Simulation summary

Q: What does r²SCAN give for Zr2Pd5Pt [Pbam, #55]?
A: The plasma frequency is 2.49 eV, the rms Fermi velocity is 4.02 ×10⁵ m/s, the resistivity times mean free path is 42.4 ×10⁻¹⁶ Ω m², the lowest plasma frequency is 2.45 eV, the highest plasma frequency is 2.52 eV and the resistivity times mean free path along best axis is 39.9 ×10⁻¹⁶ Ω m².

Q: What does r2SCAN+rVV10 give for LuOAt [P4/nmm, #129]?
A: The mean electron mass is 1.60 m_e.

Task: estimate the r²SCAN result for BaSr2TeO6 [P2_1/c, #14].
Answer: hole mass (at 5° from the normal to the ab plane) 2.3 m_e, hole mass (along b) 5.1 m_e and hole mass (at 5° from a) 6.6 m_e

Task: estimate the r²SCAN result for Zr2MoAl3 [R-3m].
Answer: field gradient Vzz (Zr) 6.37 ×10²¹ V/m², field gradient's asymmetry (Zr) 0.00, quadrupole coupling size (Zr) 27.1 MHz, highest NQR line (Zr) 8.13 MHz, field gradient Vzz (Mo) 6.08 ×10²¹ V/m² and field gradient's asymmetry (Mo) 0.00

Q: What does r2SCAN+U give for ZnMnSi2O6 [C2/c]?
A: The bulk modulus is 98 GPa.

Q: What does r²SCAN give for CoIr2 [Cm, #8]?
A: The elastic constant (C11) is 540 GPa, the elastic constant (C12) is 183 GPa, the elastic constant (C13) is 212 GPa, the elastic constant (C22) is 570 GPa, the elastic constant (C23) is 187 GPa and the elastic constant (C33) is 500 GPa.

Task: estimate the r²SCAN result for Ba2Zn3Ga4Al [P-4m2, #115].
Answer: field gradient Vzz (Ba) 3.93 ×10²¹ V/m², field gradient's asymmetry (Ba) 0.37, quadrupole coupling size (Ba) 22.4 MHz, highest NQR line (Ba) 11.5 MHz, field gradient Vzz (Al) -1.59 ×10²¹ V/m² and field gradient's asymmetry (Al) 0.00

Task: estimate the r²SCAN result for ScNb4Ru5 [P4/mmm, #123].
Answer: shear modulus 49.9 GPa, Young's modulus 139 GPa, Poisson ratio 0.39, density 9.63 g/cm³, hydrostatic bulk modulus 219 GPa and universal anisotropy index 1.0

Q: What does r2SCAN+rVV10 give for RhBr2Cl [Fddd, #70]?
A: The mean electron mass is 3.00 m_e.

Q: What does r²SCAN give for Cs2Pb2(CO3)3 [I2_13, #199]?
A: The nearest neighbours (C–O) is 1.28 Å, the nearest neighbours (Pb–O) is 2.52 Å and the nearest neighbours (Cs–O) is 3.05 Å.

Task: estimate the r²SCAN result for Hf2TcRu [Fm-3m, #225].
Answer: volume 16.9 Å³/atom

Task: estimate the r2SCAN+rVV10 result for C16H16N2O [P-1].
Answer: mean Bader charge (C) 0.10 e, mean Bader charge (H) 0.06 e, mean Bader charge (O) -0.63 e and mean Bader charge (N) -0.93 e